Calculated properties

According to GGA-PBEsol, Sn3GeSi9C (Cm) has an E_f of 0.2 eV/atom.